DFT results

Compound  Symmetry  System  Method  Remark  Effective mass of electrons [m_0]  experimental value
Kr  Fm-3m  under 4 GPa pressure  HISS  -  0.37  Kr (solid, Fm-3m) at ambient pressure: electron mass 0.5 m_e (from Wannier series of methyl iodide impurity, impurity absorption spectra)
CO2  C2/c  under 1.5 GPa pressure  rVV10  -  0.69  -
Pb2H6Zn  P2_1/c  -  DFT (r2SCAN)  -  0.31  -
CS2  Pbcn  at 6 GPa  rVV10  -  0.76  -
NaClF  I4/mmm  -  r2SCAN-L  -  1.15  -
C7H5IO2  P2_1  under 1.5 GPa pressure  r2SCAN+rVV10+SOC  doubtful  3.81  -
ZrMnCu2S4  Fmm2  -  AM05  -  0.91  -
C14H8Te2  P2_1/c  -  PBEsol+D3(BJ)  -  1.82  -